DFT results

According to r2SCAN, the Zr-Co-Ni-Zn compound ZrCoNiZn [F222, no. 22] has a longest distance from Co to its first shell of neighbours of 2.615 Å. At the PBEsol level, the Co-Pt-Al compound CoPtAl$_{2}$ [P2$_{1}$, no. 4] (+0.75% uniaxial deformation along [100]) shows a longest distance from Co to its first shell of neighbours of 2.939 Å and a mean transverse strain of -0.221 %. At the PBEsol level, the Mn-Co-Bi compound MnCoBi$_{3}$ [Cmmm, no. 65] shows a longest distance from Co to its first shell of neighbours of 2.721 Å. At the PBEsol level, Sc2Fe2CoAl [C2/m] (-2% biaxial strain in the (100) plane) shows a longest distance from Co to its first shell of neighbours of 2.473 Å and a strain normal to the (100) plane of 2.114 %. At the r2SCAN level, the Fe-Co-Pt compound FeCo$_{3}$Pt [P2$_{1}$/m, no. 11] (at p = 12 GPa) shows a longest distance from Co to its first shell of neighbours of 2.781 Å and a change in volume of -5.043 %. At the r2SCAN level, NbCo6Ti5 [Cmmm] (at 8 GPa) shows a longest distance from Co to its first shell of neighbours of 3.060 Å and a change in volume of -4.293 %. According to PBEsol, the Ir-Co-Ni compound IrCo$_{5}$Ni [Cmmm, no. 65] ((100)-plane biaxial strain: +3%) has a longest distance from Co to its first shell of neighbours of 2.616 Å and a strain normal to the (100) plane of -3.441 %. According to PBEsol, the Mn-Co compound Mn$_{13}$Co$_{2}$ [C2/m, no. 12] (at p = 2.5 GPa) (remark: doubtful) has a longest distance from Co to its first shell of neighbours of 2.448 Å and a change in volume of -1.124 %.